Simulation summary

compound; system; theory; remark; result
the reaction Mo(PhEt)2* → Mo(PhEt)* + PhEt* on Mo(111); PhEt: ethylbenzene; harmonic transition-state theory on rev-vdW-DF2; "this method missed its lab check on barriers; an adsorbate's ring lies on the surface, and has nearly left its metal"; "log₁₀ of the forward rate constant kf (s⁻¹) at 200 °C 11.0; log₁₀ of the forward rate constant kf (s⁻¹) at 300 °C 11.3; log₁₀ of the forward rate constant kf (s⁻¹) at 400 °C 11.5"
reaction Cu(P(CH3)3)(Cp)* → Cu(Cp)* + P(CH3)3* on Al/Cu-terminated η2-CuAl(001) (axes b < c < a); -; harmonic transition-state theory on RPBE//rev-vdW-DF2; -; "log₁₀ of the forward rate constant kf (s⁻¹) at 200 °C 10.2; log₁₀ of the forward rate constant kf (s⁻¹) at 300 °C 10.6; log₁₀ of the forward rate constant kf (s⁻¹) at 400 °C 10.8; log10 of the reverse rate constant in s⁻¹ at 300 °C, per site at unit coverages 3.3; log10 of the reactive sticking probability at 300 °C -4.9"
NiCl2* → NiCl* + Cl* on Al/Ni-terminated NiAl(110) with 7.5 Cl/nm² preadsorbed; 0.94 nm² of surface per periodic cell; harmonic transition-state theory on optB88-vdW//rev-vdW-DF2; "the same calculation in rev-vdW-DF2 missed its lab check on clean surfaces' barriers; an adsorbed state may be short-lived; the saddle has no imaginary mode on a rigid slab; the layer rearranges into a higher form than its reference, and a lower one may exist"; "log₁₀ of the forward rate constant kf (s⁻¹) at 200 °C 10.0; log₁₀ of the forward rate constant kf (s⁻¹) at 300 °C 10.5; log₁₀ of the forward rate constant kf (s⁻¹) at 400 °C 10.9"
the reaction IrCl(CO)* → IrCl* + CO* on Al/Ir-terminated IrAl(110) precovered with 4.9 I per nm²; 1.02 nm² cell; harmonic transition-state theory on optB88-vdW//rev-vdW-DF2; the same calculation in rev-vdW-DF2 missed its lab check on clean surfaces' barriers; "log₁₀ of the forward rate constant kf (s⁻¹) at 200 °C -4.3; log₁₀ of the forward rate constant kf (s⁻¹) at 300 °C -1.2; log₁₀ of the forward rate constant kf (s⁻¹) at 400 °C 0.9; log10 of the reverse rate constant in s⁻¹ at 300 °C, per site at unit coverages -3.8"
SiH2Cl2* dissociating to SiH2Cl* + Cl* on Co/Si-terminated CoSi(100) at 0.6 iPr-dad/nm²; 1.56 nm² cell, iPr-dad: 1,4-diisopropyl-1,4-diazabutadiene; harmonic transition-state theory on optB88-vdW//rev-vdW-DF2; "the same calculation in rev-vdW-DF2 missed its lab check on clean surfaces' barriers; an adsorbed state may be short-lived; the barrier may be far too high, as the path may not begin at the reactant's lowest pose"; "log₁₀ of the forward rate constant kf (s⁻¹) at 200 °C 7.5; log₁₀ of the forward rate constant kf (s⁻¹) at 300 °C 8.4; log₁₀ of the forward rate constant kf (s⁻¹) at 400 °C 9.1"
decomposition of surface-bound Al(C2H5)Cl2 to surface-bound AlCl2 and C2H5 on aluminum-terminated Ni2Al3(10-11); -; harmonic transition-state theory on RPBE//rev-vdW-DF2; -; "log₁₀ of the forward rate constant kf (s⁻¹) at 200 °C 2.2; log₁₀ of the forward rate constant kf (s⁻¹) at 300 °C 3.9; log₁₀ of the forward rate constant kf (s⁻¹) at 400 °C 5.2; log10 of the reverse rate constant in s⁻¹ at 300 °C, per site at unit coverages 5.1; log10 of the reactive sticking probability at 300 °C -0.4"
SiBr2CH3(ads) → CH3(ads) + SiBr2(ads) on Mo/Si-terminated t-MoSi2(110); -; harmonic transition-state theory on r2SCAN+rVV10//rev-vdW-DF2; the same calculation in rev-vdW-DF2 missed its lab check on barriers; "log₁₀ of the forward rate constant kf (s⁻¹) at 200 °C -3.7; log₁₀ of the forward rate constant kf (s⁻¹) at 300 °C -0.9; log₁₀ of the forward rate constant kf (s⁻¹) at 400 °C 1.1; log10 of the reverse rate constant in s⁻¹ at 300 °C, per site at unit coverages 4.7"
the reaction Rh(CH2CHCHCH2)(Cp)* + H* → Rh(CH2CHCHCH2)* + CpH* on Rh(211) precovered with 11.2 H per nm²; 1.78 nm² cell; harmonic transition-state theory on RPBE//rev-vdW-DF2; "the barrier may be too low, as DFT didn't follow the whole path; DFT didn't follow the whole path; may be too fast, as any rise to the separated fragments isn't counted"; "log10 of the forward rate constant in s⁻¹ at 200 °C, per site at unit coverages 6.9; log10 of the forward rate constant in s⁻¹ at 300 °C, per site at unit coverages 8.0; log10 of the forward rate constant in s⁻¹ at 400 °C, per site at unit coverages 8.8"
the reaction Ti(CH3)Cl* → Ti(CH3)* + Cl* on Si/Ti-terminated Ti5Si3(0001); -; harmonic transition-state theory on RPBE//rev-vdW-DF2; the program warned about an electronic state; "log₁₀ of the forward rate constant kf (s⁻¹) at 200 °C 7.7; log₁₀ of the forward rate constant kf (s⁻¹) at 300 °C 8.5; log₁₀ of the forward rate constant kf (s⁻¹) at 400 °C 9.1; log10 of the reverse rate constant in s⁻¹ at 300 °C, per site at unit coverages 6.3"
adsorbed CCCHC(CF)O → adsorbed CCCHC(C)O + adsorbed F on θ-CuAl2(101) with Al/Cu termination; -; harmonic transition-state theory on optB88-vdW//rev-vdW-DF2; "the same calculation in rev-vdW-DF2 missed its lab check on barriers; the surface itself rearranges"; "log₁₀ of the forward rate constant kf (s⁻¹) at 200 °C 6.2; log₁₀ of the forward rate constant kf (s⁻¹) at 300 °C 7.3; log₁₀ of the forward rate constant kf (s⁻¹) at 400 °C 8.0; log10 of the reverse rate constant in s⁻¹ at 300 °C, per site at unit coverages -11.5"
cleavage of adsorbed SiCl2I into adsorbed SiClI and one Cl adatom on the Si-terminated (021) face of TiSi2 in the C49 structure (lattice constants ordered a < c < b); -; harmonic transition-state theory on RPBE//rev-vdW-DF2; "the surface itself rearranges; a bond is so stretched that an adsorbate may be little more than its pieces; further bonds break past the saddle"; "log₁₀ of the forward rate constant kf (s⁻¹) at 200 °C 11.8; log₁₀ of the forward rate constant kf (s⁻¹) at 300 °C 12.0; log₁₀ of the forward rate constant kf (s⁻¹) at 400 °C 12.1"
the reaction Al(CH3CH(CH2)CH3)3* → Al(CH3CH(CH2)CH3)2* + CH3CH(CH2)CH3* on Al/Sc-terminated Al3Sc(111) precovered with 2.5 CH3CH(CH2)CH3 per nm²; 2.03 nm² cell; harmonic transition-state theory on RPBE//rev-vdW-DF2; "may be too fast, as any rise to the separated fragments isn't counted; the reactant is unbound in this method, so this means little"; "log₁₀ of the forward rate constant kf (s⁻¹) at 200 °C 6.7; log₁₀ of the forward rate constant kf (s⁻¹) at 300 °C 7.5; log₁₀ of the forward rate constant kf (s⁻¹) at 400 °C 8.0"
reaction Al(CH3)(Cp)* → Al(Cp)* + CH3* on Al-terminated D023-ZrAl3(110); -; harmonic transition-state theory on optB88-vdW//rev-vdW-DF2; the same calculation in rev-vdW-DF2 missed its lab check on barriers; "log₁₀ of the forward rate constant kf (s⁻¹) at 200 °C 11.9; log₁₀ of the forward rate constant kf (s⁻¹) at 300 °C 12.0; log₁₀ of the forward rate constant kf (s⁻¹) at 400 °C 12.1; log10 of the reverse rate constant in s⁻¹ at 300 °C, per site at unit coverages 11.0"
the reaction Ni(CH2CCH2)(Cp)* → Ni(Cp)* + CH2CCH2* on Ni-terminated δ-Ni2Si(100) (axes b < a < c); -; harmonic transition-state theory on r2SCAN+rVV10//rev-vdW-DF2; "the same calculation in rev-vdW-DF2 missed its lab check on barriers; an adsorbate's ring lies on the surface, and has nearly left its metal"; "log₁₀ of the forward rate constant kf (s⁻¹) at 200 °C 9.7; log₁₀ of the forward rate constant kf (s⁻¹) at 300 °C 10.3; log₁₀ of the forward rate constant kf (s⁻¹) at 400 °C 10.7"
N2O* dissociation to NO* + N* on O/Ir(111) with 9.7 O atoms/nm²; 1.03 nm² of surface per periodic cell; harmonic transition-state theory on RPBE//rev-vdW-DF2; "the layer rearranges into a higher form than its reference, and a lower one may exist; the search may have missed a lower arrangement of the layer; the reactant is unbound in this method, so this means little"; "log₁₀ of the forward rate constant kf (s⁻¹) at 200 °C -8.2; log₁₀ of the forward rate constant kf (s⁻¹) at 300 °C -4.9; log₁₀ of the forward rate constant kf (s⁻¹) at 400 °C -2.6"
*AlH3F → *AlH2F + *H on the Al/Ru-terminated RuAl(110) facet; -; harmonic transition-state theory on rev-vdW-DF2; "this method missed its lab check on barriers; the barrier may be too low, as DFT didn't follow the whole path"; "log₁₀ of the forward rate constant kf (s⁻¹) at 200 °C 12.8; log₁₀ of the forward rate constant kf (s⁻¹) at 300 °C 12.9; log₁₀ of the forward rate constant kf (s⁻¹) at 400 °C 12.9; log10 of the reverse rate constant in s⁻¹ at 300 °C, per site at unit coverages 3.7"
reaction Ru(C6H6)(chd)* → Ru(chd)* + C6H6* on Ru(10-11); chd: 1,3-cyclohexadiene; harmonic transition-state theory on RPBE//rev-vdW-DF2; "the path may rise further; only an estimate, as no saddle converged; further bonds break past the saddle"; "log₁₀ of the forward rate constant kf (s⁻¹) at 200 °C 3.0; log₁₀ of the forward rate constant kf (s⁻¹) at 300 °C 4.7; log₁₀ of the forward rate constant kf (s⁻¹) at 400 °C 5.9; log10 of the reactive sticking probability at 300 °C -12.4"
reaction Hf(HCl)CpNCl* → HfCpNCl* + HCl* on Hf/N-terminated HfN(100); -; harmonic transition-state theory on RPBE//rev-vdW-DF2; "an earlier saddle may be higher; a reactant or product has no intact minimum"; "log₁₀ of the forward rate constant kf (s⁻¹) at 200 °C 13.0; log₁₀ of the forward rate constant kf (s⁻¹) at 300 °C 13.1; log₁₀ of the forward rate constant kf (s⁻¹) at 400 °C 13.1"
step in which adsorbed cyclo[C(CHCH3)CHCHCHCH] gives up H to the mixed Ni/Si-terminated NiSi(010) surface (axes b < a < c), leaving cyclo[C(CHCH2)CHCHCHCH]*; -; harmonic transition-state theory on r2SCAN+rVV10//rev-vdW-DF2; the same calculation in rev-vdW-DF2 missed its lab check on barriers; "log₁₀ of the forward rate constant kf (s⁻¹) at 200 °C -0.6; log₁₀ of the forward rate constant kf (s⁻¹) at 300 °C 1.8; log₁₀ of the forward rate constant kf (s⁻¹) at 400 °C 3.4; log10 of the reverse rate constant in s⁻¹ at 300 °C, per site at unit coverages 0.7; log10 of the reactive sticking probability at 300 °C 0.0"
the reaction SiHI2* → SiI2* + H* on Si-terminated Mo5Si3(110); -; harmonic transition-state theory on r2SCAN+rVV10//rev-vdW-DF2; the same calculation in rev-vdW-DF2 missed its lab check on barriers; "log₁₀ of the forward rate constant kf (s⁻¹) at 200 °C 6.2; log₁₀ of the forward rate constant kf (s⁻¹) at 300 °C 7.5; log₁₀ of the forward rate constant kf (s⁻¹) at 400 °C 8.4; log10 of the reverse rate constant in s⁻¹ at 300 °C, per site at unit coverages 5.6"
the reaction SiH2Cl2* → SiH2Cl* + Cl* on Co/Si-terminated CoSi2(110); -; harmonic transition-state theory on RPBE//rev-vdW-DF2; "it probably has a faster way to split; the reactant is unbound in this method, so this means little"; "log₁₀ of the forward rate constant kf (s⁻¹) at 200 °C 4.4; log₁₀ of the forward rate constant kf (s⁻¹) at 300 °C 5.7; log₁₀ of the forward rate constant kf (s⁻¹) at 400 °C 6.7"
reaction AlH(CH3)2* → AlH(CH3)* + CH3* on Al-terminated γ-TiAl(110) precovered with 10.2 CH3 per nm²; 1.37 nm² of surface per periodic cell; harmonic transition-state theory on r2SCAN+rVV10//rev-vdW-DF2; "the same calculation in rev-vdW-DF2 missed its lab check on clean surfaces' barriers; the surface itself rearranges; an adsorbed state may be short-lived; it may split as it lands; the layer has a lower arrangement that the search missed; the energy of spin polarization is rev-vdW-DF2's; the layer rearranges into a higher form than its reference, and a lower one may exist; may include a further rebuilding of the surface; the slab's lower magnetic state isn't used; may be too fast, as any rise to the separated fragments isn't counted"; "log₁₀ of the forward rate constant kf (s⁻¹) at 200 °C -21.7; log₁₀ of the forward rate constant kf (s⁻¹) at 300 °C -16.0; log₁₀ of the forward rate constant kf (s⁻¹) at 400 °C -12.0"
the reaction Al(N(CH3)2)* → Al* + N(CH3)2* on Al/Rh-terminated RhAl(110) precovered with 4.0 Cl per nm²; 1.01 nm² cell; harmonic transition-state theory on optB88-vdW//rev-vdW-DF2; "the same calculation in rev-vdW-DF2 missed its lab check on clean surfaces' barriers; the barrier may be too high, as the path starts above the reactants' lowest state; the layer rearranges into a higher form than its reference, and a lower one may exist"; "log₁₀ of the forward rate constant kf (s⁻¹) at 200 °C -5.1; log₁₀ of the forward rate constant kf (s⁻¹) at 300 °C -2.1; log₁₀ of the forward rate constant kf (s⁻¹) at 400 °C -0.1"
splitting of surface-bound TaF5 into adsorbed TaF4 and one fluorine adatom on the silicon-terminated (10-12) face of TaSi2 precovered with 7.9 chlorine atoms per square nanometer; 1.53 nm² of surface per periodic cell; harmonic transition-state theory on r2SCAN+rVV10//rev-vdW-DF2; "the same calculation in rev-vdW-DF2 missed its lab check on clean surfaces' barriers; the surface itself rearranges; the layer rearranges into a lower form than its reference; counts from the reactant's rearranged layer; the top may be too high, as its layer is in a higher form than the reactant's; may include a further rebuilding of the surface; may be too fast, as any rise to the separated fragments isn't counted"; "log₁₀ of the forward rate constant kf (s⁻¹) at 200 °C -7.8; log₁₀ of the forward rate constant kf (s⁻¹) at 300 °C -4.4; log₁₀ of the forward rate constant kf (s⁻¹) at 400 °C -2.1"